Substitutional Ru on the Ge site in rutile germanium dioxide (net spin 2 μB at charge 0 and 1 μB at charge -1) was studied in DD-r²SCAN (remark: such values missed their lab check), where its vertical transition energy for radiative electron capture, initial charge state 0 equals 0.76 eV, its vertical optical transition energy for electron ionization at q = -1 equals 2.32 eV, its E_em^vert (h⁺ capture, initial q = -1) equals 2.68 eV and its vertical hole photoionization energy of the defect in charge state 0 equals 4.24 eV. A vacancy of C next to interstitial H in C in Fd-3m (net spin 1 μB at charge 0 and 2 μB at charge -1) was studied in HSE06 (remark: may be a broken-symmetry spin state; such energies were too low in their lab check), where its vertical transition energy for radiative electron capture, initial charge state 0 equals 2.83 eV, its vertical optical transition energy for electron ionization at q = -1 equals 3.04 eV, its E_em^vert (h⁺ capture, initial q = -1) equals 2.25 eV and its vertical hole photoionization energy of the defect in charge state 0 equals 2.47 eV. Within HSE06, Ni on Sn's site in rutile SnO2 in P42/mnm (net spin 1 μB at charge +1 and 0 μB at charge 0) (remark: such energies were too low in their lab check) is found to have a vertical transition energy for radiative electron capture, initial charge state +1 of 1.42 eV and a vertical hole photoionization energy of the defect in charge state +1 of 1.44 eV. S on Ge's site next to a vacancy of Ge in diamond-cubic Ge in Fd-3m (net spin 0 μB at charge 0 and 1 μB at charge -1) was studied in DD-r²SCAN (remark: the spin is unsure; depends on the cell's size; such values missed their lab check), where its vertical transition energy for radiative electron capture, initial charge state 0 equals 0.43 eV, its vertical optical transition energy for electron ionization at q = -1 equals 0.51 eV, its E_em^vert (h⁺ capture, initial q = -1) equals 0.19 eV and its vertical hole photoionization energy of the defect in charge state 0 equals 0.27 eV. Within HSE06, Mg on Hf's site next to interstitial H in HfZrO4 in Pc (net spin 1 μB at charge 0 and 0 μB at charge -1, in a metastable form at charge -1) (remark: one charge is never the lowest (negative U); such energies were too low in their lab check) is found to have a vertical transition energy for radiative electron capture, initial charge state 0 of 3.21 eV. Within r²SCAN, the vacancy-C pair (V_O–C_O) in monoclinic hafnium oxide (on the O site with 4 Hf neighbours at a mean 2.20 Å and the O site with 3 Hf neighbours at a mean 2.08 Å, net spin 1 μB at charge +1 and 0 μB at charge 0) (remark: one charge is never the lowest (negative U); such energies were too low in their lab check) is found to have a vertical transition energy for radiative electron capture, initial charge state +1 of 1.98 eV and a vertical optical transition energy for electron ionization at q = 0 of 3.90 eV. Within HISS, interstitial H in h-boron nitride (net spin 0 μB at charge +1 and 1 μB at charge 0) (remark: one charge is never the lowest (negative U); such values missed their lab check) is found to have a vertical transition energy for radiative electron capture, initial charge state +1 of 0.62 eV, a vertical optical transition energy for electron ionization at q = 0 of 5.66 eV, an E_em^vert (h⁺ capture, initial q = 0) of 0.60 eV and a vertical hole photoionization energy of the defect in charge state +1 of 5.64 eV. Within DD-r²SCAN, the Sn-Li pair (Sn_In–Li_Zn) in IGZO (InGaZnO4) in P2/m, no. 10 (with its cations ordered, on the In site with 6 O neighbours at a mean 2.19 Å, net spin 2 μB at charge +2 and 1 μB at charge +1) (remark: the pair isn't bound at some charges; such values missed their lab check) is found to have a vertical transition energy for radiative electron capture, initial charge state +2 of 2.17 eV and a vertical hole photoionization energy of the defect in charge state +2 of 1.92 eV. Substitutional Pt on the Al site in wurtzite aluminum nitride (net spin 2 μB at charge -1 and 1 μB at charge -2) was studied in DD-r²SCAN (remark: such values missed their lab check), where its vertical transition energy for radiative electron capture, initial charge state -1 equals 1.70 eV, its vertical optical transition energy for electron ionization at q = -2 equals 3.41 eV, its E_em^vert (h⁺ capture, initial q = -2) equals 3.24 eV and its vertical hole photoionization energy of the defect in charge state -1 equals 4.94 eV. Substitutional Fe on the Y site in C-type yttrium oxide (on the Y site with 6 O neighbours at a mean 2.28 Å, net spin 4 μB at charge +1 and 5 μB at charge 0) was studied in HISS (remark: such values missed their lab check), where its vertical transition energy for radiative electron capture, initial charge state +1 equals 3.90 eV. Substitutional Cr on the Si site in 3C-silicon carbide in F-43m, no. 216 (net spin 1 μB at charge +1 and 2 μB at charge 0) was studied in DD-r²SCAN (remark: such values missed their lab check), where its vertical transition energy for radiative electron capture, initial charge state +1 equals 2.04 eV and its vertical hole photoionization energy of the defect in charge state +1 equals 0.56 eV. Within HSE06, interstitial H in zinc-blende GaP in F-43m (net spin 0 μB at charge +1 and 1 μB at charge 0, in a metastable form at charge +1) (remark: one charge is never the lowest (negative U); such energies were too low in their lab check) is found to have a vertical transition energy for radiative electron capture, initial charge state +1 of 0.67 eV, a vertical optical transition energy for electron ionization at q = 0 of 1.46 eV, an E_em^vert (h⁺ capture, initial q = 0) of 0.80 eV and a vertical hole photoionization energy of the defect in charge state +1 of 1.59 eV. Substitutional Tc on the Si site in alpha-quartz silica in P3221, no. 154 (net spin 2 μB at charge +1 and 1 μB at charge 0) was studied in HSE06 (remark: the spin is unsure; such energies were too low in their lab check), where its vertical transition energy for radiative electron capture, initial charge state +1 equals 3.19 eV, its vertical optical transition energy for electron ionization at q = 0 equals 5.58 eV, its E_em^vert (h⁺ capture, initial q = 0) equals 2.24 eV and its vertical hole photoionization energy of the defect in charge state +1 equals 4.63 eV. Substitutional N on the O site in bixbyite indium oxide in Ia-3, no. 206 (net spin 2 μB at charge +3 and 1 μB at charge +2) was studied in DD-r²SCAN (remark: such values missed their lab check), where its vertical transition energy for radiative electron capture, initial charge state +3 equals 0.28 eV and its vertical optical transition energy for electron ionization at q = +2 equals 3.10 eV. Substitutional vanadium on the Mg site in rock-salt magnesium oxide (net spin 0 μB at charge +3 and 1 μB at charge +2) was studied in DD-r²SCAN (remark: such values missed their lab check), where its vertical transition energy for radiative electron capture, initial charge state +3 equals 6.46 eV and its vertical hole photoionization energy of the defect in charge state +3 equals 2.16 eV. Within r²SCAN, substitutional Be on the Ga site in monoclinic gallium oxide (on the Ga site with 4 O neighbours at a mean 1.84 Å, net spin 1 μB at charge 0 and 0 μB at charge -1) (remark: such energies were too low in their lab check) is found to have a vertical transition energy for radiative electron capture, initial charge state 0 of 1.44 eV. Within DD-r²SCAN, Sb on Si's site next to Zn on Si's site in diamond cubic Si in Fd-3m (net spin 1 μB at charge 0 and 0 μB at charge -1) (remark: such values missed their lab check) is found to have a vertical transition energy for radiative electron capture, initial charge state 0 of 0.73 eV, a vertical optical transition energy for electron ionization at q = -1 of 0.92 eV, an E_em^vert (h⁺ capture, initial q = -1) of 0.23 eV and a vertical hole photoionization energy of the defect in charge state 0 of 0.42 eV. Within HISS, a vacancy of Te in ZnTe in F-43m (net spin 1 μB at charge +1 and 0 μB at charge 0) (remark: one charge is never the lowest (negative U); such values missed their lab check) is found to have a vertical transition energy for radiative electron capture, initial charge state +1 of 0.45 eV and a vertical hole photoionization energy of the defect in charge state +1 of 2.19 eV. Within HISS, the vacancy-P pair (V_Si–P_Ge) in zinc-blende SiGe in F-43m, no. 216 (an ordered alloy, net spin 1 μB at charge 0 and 2 μB at charge -1) (remark: the spin is unsure; such values missed their lab check) is found to have a vertical transition energy for radiative electron capture, initial charge state 0 of 0.53 eV, a vertical optical transition energy for electron ionization at q = -1 of 0.86 eV, an E_em^vert (h⁺ capture, initial q = -1) of 0.49 eV and a vertical hole photoionization energy of the defect in charge state 0 of 0.82 eV. Within DD-r²SCAN, substitutional Mo on the Ti site in rutile titanium dioxide (net spin 1 μB at charge +1 and 2 μB at charge 0) (remark: depends on the cell's size; such values missed their lab check) is found to have a vertical transition energy for radiative electron capture, initial charge state +1 of 0.13 eV and a vertical optical transition energy for electron ionization at q = 0 of 1.83 eV. The Hf-C pair (Hf_Si–C_Si) in beta-silicon nitride in P63/m, no. 176 (net spin 0 μB at charge 0 and 1 μB at charge -1) was studied in DD-r²SCAN (remark: such values missed their lab check), where its vertical transition energy for radiative electron capture, initial charge state 0 equals 2.18 eV, its vertical optical transition energy for electron ionization at q = -1 equals 4.11 eV, its E_em^vert (h⁺ capture, initial q = -1) equals 2.84 eV and its vertical hole photoionization energy of the defect in charge state 0 equals 4.77 eV. Fe on Zr's site in monoclinic ZrO2 in P21/c (net spin 4 μB at charge 0 and 5 μB at charge -1) was studied in DD-r²SCAN (remark: the spin is unsure; such values missed their lab check), where its vertical transition energy for radiative electron capture, initial charge state 0 equals 3.83 eV and its vertical optical transition energy for electron ionization at q = -1 equals 5.89 eV. A vacancy on the O sublattice in θ-alumina in C2/m, no. 12 (on the O site with 3 Al neighbours at a mean 1.83 Å, net spin 0 μB at charge +2 and 1 μB at charge +1) was studied in r²SCAN (remark: one charge is never the lowest (negative U); such energies were too low in their lab check), where its vertical transition energy for radiative electron capture, initial charge state +2 equals 0.69 eV, its vertical optical transition energy for electron ionization at q = +1 equals 5.31 eV, its E_em^vert (h⁺ capture, initial q = +1) equals 0.26 eV and its vertical hole photoionization energy of the defect in charge state +2 equals 4.88 eV.